| Formula | Symmetry | Case | Functional | Result |
|---|---|---|---|---|
| Li2AgI3 | Cmc21 | Te incorporated on the I sublattice (TeI) | r²SCAN+rVV10, against HSE06's band edges | defect's donor level, below the conduction-band bottom 3.74 eV; defect's acceptor level, above the valence-band top 1.73 eV; defect's deepest level, from the nearer band edge 1.73 eV; peak energy of the acceptor's emission 2.11 eV; defect's classical barrier to capture 2.86 eV |
| BeGaAlO4 | Pnma | interstitial F (F_i) | r²SCAN, against HSE06's band edges | defect's donor level, below the conduction-band bottom 3.68 eV; defect's acceptor level, above the valence-band top 2.82 eV |